{"formula": "bare Cu(111) surface", "case": "reaction Hf(MeCp)2Me2 → Hf(MeCp)2Me* + Me* (Hf(MeCp)2Me2 = dimethylbis(methylcyclopentadienyl)hafnium) at a full inhibitor layer of aniline (bound by aniline → C6H6N* + ½ H2; 5.4 per nm²), 1.48 nm² slab cell, gas phase at 10 Pa", "xc": "transition-state theory on r2SCAN+rVV10", "remark": "not checked against measurements; a higher saddle may lie on the way; a surface atom is drawn up, over an unknown barrier; from a constrained structure, not a true saddle; with estimated vibrations", "log10 of the frequency factor for reaction of the adsorbed molecule in s⁻¹ at 250 °C": 12.2, "log10 of the surface reaction rate constant relative to the adsorbed state, k in s⁻¹, T = 250 °C": -18.1}
{"formula": "0.25 ML O(hcp)/Ru(0001) in the (2×2) phase", "case": "reaction Hf(NMe2)4 → C8H23HfN4* + H* (by C-H scission, on the surface's metal atoms; Hf(NMe2)4 = tetrakis(dimethylamido)hafnium) at a full inhibitor layer of (dimethylamino)trimethylsilane (bound by SiMe3(NMe2) → SiC3H9* + C2H6N*; 1.1 per nm²), 1.76 nm² slab cell, gas phase at 10 Pa", "xc": "transition-state theory on r2SCAN+rVV10", "remark": "not checked against measurements; the inhibitors move aside, over an unknown barrier; with estimated vibrations", "log10 of the frequency factor for reaction of the adsorbed molecule in s⁻¹ at 250 °C": 9.7, "log10 of the surface reaction rate constant relative to the adsorbed state, k in s⁻¹, T = 250 °C": 1.0}
{"formula": "bare W(110) surface", "case": "reaction MoO2(acac)2 → MoO(acac)2* + O* (MoO2(acac)2 = bis(acetylacetonato)dioxomolybdenum) at a full inhibitor layer of acetic acid (bound by AcOH → C2H3O2* + ½ H2; 7.4 per nm²), 1.48 nm² slab cell, gas phase at 10 Pa", "xc": "transition-state theory on r2SCAN+rVV10", "remark": "not checked against measurements; from a constrained structure, not a true saddle; the inhibitors move aside, over an unknown barrier; with estimated vibrations", "log10 of the frequency factor for reaction of the adsorbed molecule in s⁻¹ at 250 °C": 9.1, "log10 of the surface reaction rate constant relative to the adsorbed state, k in s⁻¹, T = 250 °C": -34.2}
{"formula": "TiN (100), bare", "case": "reaction SiH3(NSi2H6) → SiH3* + NSi2H6*, 1.16 nm² slab cell, gas phase at 10 Pa", "xc": "transition-state theory on r2SCAN+rVV10", "remark": "this method missed its lab check on sticking probabilities; from a constrained structure, not a true saddle; with estimated vibrations", "log10 of the frequency factor for reaction of the adsorbed molecule in s⁻¹ at 250 °C": 13.1, "log10 of the surface reaction rate constant relative to the adsorbed state, k in s⁻¹, T = 250 °C": 12.0}